Calculated properties

| crystal | system | functional | remark | average S-Cu bond length to the surface [Å] | average Bader charge on each molecule's largest adsorbed fragment [e] | change in cell dipole moment relative to the uninhibited surface, positive with the positive end outward [e Å] |
|---|---|---|---|---|---|---|
| Cu (111), bare | full inhibitor layer of benzenethiol (bound by PhSH → C6H5S* + ½ H2), 1.48 nm² cell, 5.4 molecules per nm² | r2SCAN+rVV10 | the full layer is bonded otherwise than a lone molecule | 2.31 | -0.42 | 1.34 |